Calculated properties

HSE06 ΔSCF on r²SCAN+rVV10 geometries predicts that a surface O atom (bonded to Hf, and to Zr of the adsorbate; accepting an H bond from O; level with the adsorbate-free surface's top heavy atom) beside the adsorbed product of the step O-H* + ZrCp(NMe2)3 → O-Zr(C5H5)(NMe2)2* + HNMe2 on (-111)-oriented monoclinic HfO2 after surface hydroxylation (2.3 × 10¹⁴ terminal and 2.3 × 10¹⁴ bridging OH groups/cm²) (coverage = 0.76/nm2) (remark: its lab check passed, but had no case like this; the product may have lower forms) has a BE(O 1s) relative to E_vac of the surface prior to adsorption (single-line experimental calibration) of 534.69 eV and an O 1s relative binding energy (substrate line set to zero) of -0.50 eV.

HSE06 ΔSCF on r²SCAN+rVV10 geometries gives a surface O atom (bonded to Si, and to Sb of the adsorbate; 0.4 Å below the adsorbate-free surface's top heavy atom) beside the adsorbed product of the step O-H* + SbBr3 → O-SbBr2* + HBr on low-cristobalite SiO2 (101) facet terminated by single silanols at 4.9/nm² (coverage = 0.61/nm2) (remark: its lab check passed, but had no case like this; the product may have lower forms; less sure, as electrons probably drifted into a level that the hole pulls down) a BE(O 1s) relative to E_vac of the surface prior to adsorption (single-line experimental calibration) of 536.99 eV and an O 1s relative binding energy (substrate line set to zero) of -0.96 eV.

HSE06 ΔSCF on r²SCAN+rVV10 geometries predicts that a surface O atom (bonded to H and Zn; accepting 2 H bonds from O; 0.6 Å above the adsorbate-free surface's top heavy atom) beside intact adsorbed H2O on hydroxylated wurtzite ZnO(0001), with 5.6 bridging OH per nm² (coverage 0.92 per nm²) (remark: the slab has an unscreened polarization field; the slab's own field lowers the top's lines by roughly 0.2 eV against the substrate's; a bond of the surface opens) has a BE(O 1s) relative to E_vac of the surface prior to adsorption (single-line experimental calibration) of 534.15 eV and an O 1s relative binding energy (substrate line set to zero) of 1.03 eV.

PBEsol ΔSCF on r²SCAN+rVV10 geometries predicts that a surface O atom (bonded to 3 Zr, and to Si of the adsorbate; 1.0 Å below the adsorbate-free surface's top heavy atom) beside intact adsorbed SiH2Cl2 on surface-hydroxylated m-ZrO2(-111) (4.5 OH_br/nm²) (coverage = 0.75/nm2) (remark: its lab check passed, but had no case like this; at best metastable, as a reacted form is lower; a bond of the surface opens) has a BE(O 1s) relative to E_vac of the surface prior to adsorption (single-line experimental calibration) of 535.24 eV and an O 1s relative binding energy (substrate line set to zero) of 0.41 eV.